Computed values

tetragonal FeIrPt₆ (I4/mmm, no. 139) by PET-OMat-S (machine-learned potential) => elastic stiffness coefficient c44 91.10 GPa, Poisson's ratio (Voigt–Reuss–Hill average) 0.292, isotropic aggregate V_P 3.772 km/s, v_t (polycrystal) 2.045 km/s, Θ_D (elastic) 275.0 K
trigonal Y₃PtZn₂ (P3̄m1, no. 164), (101̄0) face, 8.5 Å thick by r2SCAN+SOC => WF 3.48 eV
tetragonal Cs₂NaLiTe₂ (P4̄m2, no. 115) by PET-OMat-S+D3(BJ) (machine-learned potential) => Hill shear modulus 8.19 GPa, aggregate Young's modulus Y (VRH) 21.20 GPa, elastic stiffness coefficient c11 30.08 GPa, elastic stiffness coefficient c12 9.94 GPa, elastic stiffness coefficient c13 12.26 GPa, elastic stiffness coefficient c33 26.31 GPa
orthorhombic ScZnCrO₄ (Imma, no. 74), neutral Cr-on-Sc antisite defect, 28-atom simulation cell, with respect to the elemental phases by r2SCAN => ΔE_f 3.22 eV
TiMo3 (P21/m), (010) surface, 4.4 Å film by vdW-DF2 (remark: doubtful: it includes the strain energy of another functional's geometry) => surface energy 2.21 J m⁻²
FeIr2Ni (I-4m2), (100) surface, 3.6 Å film by PBEsol => surface energy 2.81 J m⁻²
monoclinic FeMo₃B₄ (Pm, no. 6) by r2SCAN => total magnetic moment per atom 0.38 μ_B/atom
CaAl₂Se₄, (100)-oriented film, ≈7-Å-thick layer, indices in the ordered crystal's lattice basis by LDA => IP 6.25 eV
monoclinic HfTaS₃Se (Pm, no. 6), two-dimensional crystal, N = 3 layers by HSE06+D3(BJ) => theoretical VBM–CBM gap 0.00 eV
trigonal Pd₃AgCu₂Au₂In₄ (P3m1, no. 156) by SevenNet-0 (machine-learned potential) => formation energy per atom -0.22 eV per atom
tetragonal Co₃Ga₂Al (P4/mmm, no. 123) by PBEsol (remark: without LO-TO splitting) => top zone-centre optical mode 370 cm-1
orthorhombic strontium hafnium oxide (Pnma, no. 62), Ca dopant on a Hf site, site fraction 1/8 by MS0 (remark: doubtful: it includes the strain energy of another functional's geometry) => substitution energy E_sub 8.13 eV
BiNbO4 (Cmc21), (110) surface, 7.6 Å film by HSE06 (remark: doubtful) => EA 3.79 eV
Ti2ZnO (Cmcm), (110) surface, 8.7 Å film by PBEsol => electronic density of states near the Fermi level (within about 0.2 eV) 0.720 states/eV per atom
LiScPdGe (F-43m), Lu substituting for Sc, 25% Lu by r2SCAN+rVV10 => theoretical largest gap near E_F 0.658 eV, theoretical ε(lowest unoccupied) − ε(highest occupied) 0.658 eV
tetragonal MnPd₅S (P4/mmm, no. 123), vanadium dopant on a Mn site, site fraction 1/4 by PBEsol => electronic density of states near the Fermi level (within about 0.4 eV) 0.548 states/eV per atom, spin polarization around the Fermi energy 23.59 %, net spin magnetic moment per cell 15.27 μ_B, maximum atom-resolved spin moment 4.145 μ_B
TaPd6Zn (P4/mmm) by PBEsol => theoretical VBM–CBM gap 0.00 eV
monoclinic CoS₂Cl₂ (C2/m, no. 12), (001) face, 7.0 Å thick by PBEsol+DMFT => highest long-lived on-site d-electron moment in the paramagnetic (PM) phase 0.300 μ_B, maximum short-time (τ = 0) d-shell moment 1.366 μ_B
SnSi4C2Ge3 (Imm2) by PET-MAD-S 1.6 (machine-learned potential) => average volume per atom 17.3 A^3/atom
tetragonal RhAg₃Zn₄ (P4/mmm, no. 123), neutral Zn-on-Rh antisite defect, 32-atom simulation cell by mBEEF => electronic density of states near the Fermi level (within about 0.4 eV) 0.259 states/eV per atom
tetragonal Ta₃W₄Cr (P4/mmm, no. 123), vanadium dopant on a W site (14-fold site), site fraction 1/16 by r2SCAN => substitution energy E_sub 0.04 eV
monoclinic Rb₅TlCl₂Br₄ (Cm, no. 8) by PBEsol => Hill shear modulus 7.36 GPa, aggregate Young's modulus Y (VRH) 19.10 GPa, highest zone-center phonon frequency of the computed cell 136.4 cm-1, alloy formation enthalpy from the P3̄m1 parent compounds Tl₃ClBr₂ and Rb₃ClBr₂ 1.580 meV per atom, Poisson's ratio (Voigt–Reuss–Hill average) 0.297, isotropic aggregate V_P 2.603 km/s
monoclinic ZrSi₂O₆ (C2/c, no. 15) by MACE-MPA-0 (machine-learned potential) => Hill shear modulus 51.13 GPa, aggregate Young's modulus Y (VRH) 128.7 GPa, Poisson's ratio (Voigt–Reuss–Hill average) 0.258, isotropic aggregate V_P 6.822 km/s, v_t (polycrystal) 3.895 km/s, Θ_D (elastic) 543.5 K
monoclinic In₅Al₃P₃As₅ (Pm, no. 6) by r2SCAN => a-axis lattice constant 7.175 Å, lattice parameter b 4.136 Å, unit-cell parameter c 13.60 Å